DFT results

| crystal | space group | method | result |
|---|---|---|---|
| trigonal Mg2Zn6Ga | No. 164 | DFT (r2SCAN) | 3d-projected electron count per Zn site in the occupied bands 10; occupied Zn 3d band centre relative to EF -7.87 eV; 4s-projected electron count per Ga site in the occupied bands 1.6; occupied Ga 4s band centre relative to EF -7.05 eV; 4p-projected electron count per Ga site in the occupied bands 3.8; occupied Ga 4p band centre relative to EF -3.58 eV |
| monoclinic Ba2Pt6InSi | No. 12 | DFT (r2SCAN) | DOS at the Fermi level 0.34 per eV per atom |